gaseous Ru(Me-amd)(CO) (name: carbonyl(N,N'-dimethylacetamidinato)ruthenium) was studied in ωB97M-V without VV10//ωB97X-D3(BJ) (remark: not checked against measurements), where its mean static electronic polarizability equals 18.1 Å³.

Within r²SCAN, a suspended 2.11 nm diameter [100]-oriented nanowire of Al (space group No. 225) (88 atoms per repeat) is found to have a density of states at the Fermi level of 0.374 states/(eV atom).

An O atom (neighbours Ga at 1.87 Å (which has 3 O), Zn at 1.89 Å (3 O), Zn at 1.91 Å (4 O); 2.96 Å from the defect) at an O vacancy (charge +1; the missing O was bonded to 1 Ga and 3 Zn; nearest metals Zn at 1.8 Å, Ga at 1.8 Å, Zn at 2.4 Å, Zn at 2.7 Å and Zn at 3.3 Å) in amorphous phase of In-Ga-Zn-O with 1:3:6 cation stoichiometry was studied in LAK on r2SCAN geometries (remark: a learned potential made the glass; this form is never the stable one in HSE06), where its net s spin on the atom (in its PAW sphere) equals 0.006 electrons and its net p spin on the atom (in its PAW sphere) equals 0.047 electrons.

V_O near the interfaces of a HfO2/SiO2 bilayer on Si(001) (0.1 Å into the amorphous HfO2 from interface 2, the first interface of SiO2 with HfO2, at a site bonded to 2 Hf + 1 Si) was studied in HISS (remark: one site in one model; shallow levels aren't counted; a nearby site is lower; a lower state of another sort isn't counted; the defect moves or rebonds away from this site; includes a wider rearrangement of the stack; a lower structure may be missing), where its stable charge with the Fermi level at the VBM of Si equals 2 e and its stable charge with the Fermi level at the CBM of Si equals 0.00 e.

A Zn atom (bonded to 4 O; 3.91 Å from the defect) at interstitial H (charge -1; as a hydroxyl; nearest metals Ga at 2.3 Å, Ga at 2.3 Å, Zn at 2.4 Å, Zn at 2.5 Å and In at 3.2 Å) in InGaZnO4 (amorphous, quench rate = 270 K/ps) was studied in r²SCAN (remark: not checked against measurements; a learned potential made the glass; metals trap two of the electrons, and in HSE06 such forms are almost never as stable as charge +1; includes a lasting rearrangement of the glass; without the cell's charged background, about 0.2 eV higher per unit of positive charge; with the core hole its sign may differ), where its initial-state Zn 1s binding-energy shift (relative to its element's mean in the defect-free film) equals 0.17 eV and its initial-state Zn 1s binding-energy shift (relative to the same atom without the defect) equals 0.07 eV.

an isolated pair of neutral Li and Ca atoms (lowest electronic state found, relative to the separate atoms) was studied in scalar-relativistic CCSD(T) (remark: not checked against measurements), where its interaction energy (0.3 Å apart) equals 673.5 eV, its interaction energy (0.35 Å apart) equals 471.8 eV, its interaction energy (0.4 Å apart) equals 339.3 eV, its interaction energy (0.45 Å apart) equals 250.8 eV, its interaction energy (0.5 Å apart) equals 190.8 eV and its interaction energy (0.6 Å apart) equals 119.7 eV.

Ag at the Σ5 (210)[001] symmetric tilt grain boundary in bcc Mo (substituting on the most open Mo site, one solute atom per 0.89 nm²) was studied in r²SCAN (remark: this method missed its lab check), where its segregation energy from a substitutional site in bulk Mo (negative if bound) equals -1.20 eV.

Rh deposition on Rh(111) by thermal ALD with sequential exposures to the amidinate Rh(Me-amd)(CO)2 and to Si2H6 (doses: 10 Pa for 2 s then 100 Pa for 10 s, with 5 s purges, Me-amd: N,N'-dimethylacetamidinate) was studied in a mean-field microkinetic model on r2SCAN+rVV10//rev-vdW-DF2 (worse than guessing on published processes) (remark: this model missed its lab check; the model has no sink for the precursor's carbon, so any that stays limits growth; the slab's lower magnetic state isn't used; self-limited growth, with solid SiC favoured), where its net Rh growth per cycle (300 °C) equals 1.2 atoms/nm².